Computed values

[transition-state theory with Eckart tunneling on PBE0-D3(BJ)//ωB97X-D3(BJ)] gas-phase reaction HfCl4 + Si(OCH3)(OSiH3)3 → Hf(CH3O)Cl3 + SiCl(OSiH3)3, second reactant: a molecular model of a methoxy group; surface modeled: silica (remark: not checked against measurements; another of the model's groups binds in the highest saddle, which may lie too low; overstated, as the saddle lies below the reactants): log10 of the rate constant in cm³ molecule⁻¹ s⁻¹ (100 °C, high-pressure limit) = -19.2, log10 of the rate constant in cm³ molecule⁻¹ s⁻¹ (200 °C, high-pressure limit) = -18.8, log10 of the rate constant in cm³ molecule⁻¹ s⁻¹ (300 °C, high-pressure limit) = -18.5, log10 of the rate constant in cm³ molecule⁻¹ s⁻¹ (400 °C, high-pressure limit) = -18.2